[RPBE//rev-vdW-DF2] decomposition of surface-bound CH₂CHCHCHCHCH to surface-bound CH₂CHCHCCHCH and hydrogen adatom on Cu(111): activation barrier relative to the adsorbed reactant = 1.30 eV
[optB88-vdW//rev-vdW-DF2] Ni3Si2 (Cmcm) (remark: not checked against measurements): Gibbs free energy of formation at 200 °C (harmonic approximation) = -0.443 eV per atom, Gibbs free energy of formation at 300 °C (harmonic approximation) = -0.445 eV per atom, Gibbs free energy of formation at 400 °C (harmonic approximation) = -0.448 eV per atom
[PBEsol on HSE06 geometries] diamond cubic Si (Fd-3m), interstitial Fe next to interstitial H, charge +1, spin 1, about Cs symmetry, nucleus: Si with 1 H at 1.64 Å, 4 Si at 2.36 to 2.55 Å and 1 Fe at 2.44 Å, 2.44 Å from the atom with the most spin: spin density integrated over the atom's Voronoi cell = -0.021 electrons
[PBE0-D3(BJ)//ωB97X-D3(BJ)] intermediate in the gas-phase oxidative addition of SiH₄ to CuCl to give CuH(SiH₃)Cl, spin multiplicity 1, containing both the breaking and the forming bonds (remark: not checked against measurements): ΔH(298 K) relative to separated reactants = -95.1 kJ mol⁻¹
[PBEsol ΔSCF on r2SCAN+rVV10 geometries] bare Ru(0001), C atom (bonded to 3 H and O) of intact adsorbed MeOH, coverage 0.99 per nm² (remark: not checked against measurements): core-level C 1s binding-energy shift (relative to C bonded to 3 H and O in gaseous MeOH, after adding the adsorbate-free surface's work function) = -1.29 eV
[r2SCAN+rVV10] initially bare wurtzite ZnO(101̄0) after substituting 2 Cl for each of 6.0 O per nm², reaction O(surface) + 2 HCl(g) → 2 Cl(surface) + H2O(g), 1.34 nm² surface cell (remark: not checked against measurements): avg. reaction energy, zero to current coverage = -2.35 eV, mean reaction energy between 4.5 nm⁻² and this coverage = -2.26 eV
[transition-state theory on rev-vdW-DF2//r2SCAN+rVV10] TiN(100) (clean surface), reaction WF6 → WF5* + F*, in-plane cell area 1.16 nm², pressure of the gas 10 Pa (remark: this method missed its lab check on sticking probabilities; the path was followed in a higher electronic state): log10 of the net rate per site in s⁻¹ at 150 °C, ignoring competing reactions = 4.2, log10 of the net rate per site in s⁻¹ at 250 °C, ignoring competing reactions = 4.1, log10 of the net rate per site in s⁻¹ at 350 °C, ignoring competing reactions = 4.1, log10 of the net rate per site in s⁻¹ at 450 °C, ignoring competing reactions = 4.1
[HSE06 ΔSCF] monoclinic HfO₂(001) film on an amorphous SiO₂ substrate, Hf atom (bonded to 6 O at 2.10 to 2.52 Å and 1 Hf at 3.81 Å; 1.9 Å from the defect's centre; 1.4 Å into the monoclinic HfO2 from the interface) at an O vacancy (charge -1; spin moment 1 μB; 1.5 Å into the monoclinic HfO2 from the interface) in a stack (remark: atoms' shifts narrowly missed their lab check; one small model of the interface; the mean of any spin-split line; the frozen core made Hf's shifts 21% too large in test molecules): Hf 4f core-level shift relative to the same atom in the defect-free structure = -2.25 eV